Computed values

## α-cristobalite SiO2(101) with 4.9 single silanols per nm², Hf atom (in a molecule with no bond to the surface; bonded to 4 N) of intact adsorbed Hf(NEtMe)4, coverage 0.61 per nm²
r2SCAN ΔSCF on r2SCAN+rVV10 geometries results
remark: its lab check passed, but had no case like this; its calibration, in a metal, may not carry over; at best metastable, as a reacted form is lower; less sure for a transition metal in a compound
core-level Hf 4f7/2 binding energy (from the vacuum level of the adsorbate-free surface, calibrated to one measured line): 20.37 eV

## (-111)-oriented monoclinic HfO2 after surface hydroxylation (2.3 × 10¹⁴ terminal and 2.3 × 10¹⁴ bridging OH groups/cm²), surface Hf atom (bonded to 6 O, and to N of the adsorbate; 1.8 Å below the adsorbate-free surface's top heavy atom) beside the adsorbed product of the step O-Hf(NEtMe)3* → O-HfH(NEtMe)2* + MeN=CHMe (earlier: Hf(NEtMe)4 binds at O-H and loses NEtMe as HNEtMe), coverage 0.76 per nm²
r2SCAN ΔSCF on r2SCAN+rVV10 geometries results
remark: its lab check passed, but had no case like this; its calibration, in a metal, may not carry over; the product may have lower forms; less sure for a transition metal in a compound
core-level Hf 4f7/2 binding energy (from the vacuum level of the adsorbate-free surface, calibrated to one measured line): 21.36 eV